Compound, Symmetry, System, Method, Remark, Result
zinc-blende BP, F-43m, -, r2SCAN + 3- and 4-phonon and isotope scattering, not checked against measurements, average phonon scattering rate at 1.5 THz and 300 K 2.1 ns⁻¹; average phonon scattering rate at 2 THz and 300 K 4.1 ns⁻¹; average phonon scattering rate at 3 THz and 300 K 7.1 ns⁻¹; average phonon scattering rate at 4 THz and 300 K 6.6 ns⁻¹; average phonon scattering rate at 6 THz and 300 K 15 ns⁻¹; average phonon scattering rate at 8 THz and 300 K 37 ns⁻¹
amorphous InGaZnO_x (In/Ga/Zn molar ratio 1/3/2), -, "O atom (bonded to 2 Ga and 1 Zn; 3.53 Å from the defect) at interstitial H (charge +1; as a hydroxyl; nearest metals Ga at 2.4 Å, In at 2.7 Å, In at 2.7 Å, Ga at 3.0 Å and Zn at 3.3 Å)", r2SCAN, "not checked against measurements; a learned potential made the glass; without the cell's charged background, about 0.2 eV higher per unit of positive charge; with the core hole its sign may differ", initial-state oxygen 1s core-electron binding energy minus its mean value in the film without defects 0.11 eV; initial-state O 1s core-level shift (CLS) from the same atom's binding energy in the pristine structure 0.06 eV
hydroxylated monoclinic HfO2 (-111) facet with 2.3 terminal OH and 2.3 μ-OH groups per nm², -, "Cl atom (bonded to Mo; one of 2 alike) of intact adsorbed MoOCl4, adsorbed at an areal density of 0.76/nm²", r2SCAN on r2SCAN+rVV10 geometries, "partly dissociated, with a bond stretched by over 18%; a bond of the surface opens", ground-state QTAIM charge of Cl -0.46 e; max–min spread in initial-state Cl 2p3/2 chemical shifts among like atoms 0.25 eV
zinc-blende Ge0.5Si0.5, F-43m, ordered structure model, r2SCAN, -, maximum phonon frequency 12.5 THz; directionally averaged slow transverse sound velocity 3.68 km/s; angle-averaged fast transverse acoustic (FTA) wave speed 4.11 km/s; compressional wave speed averaged over propagation directions 6.61 km/s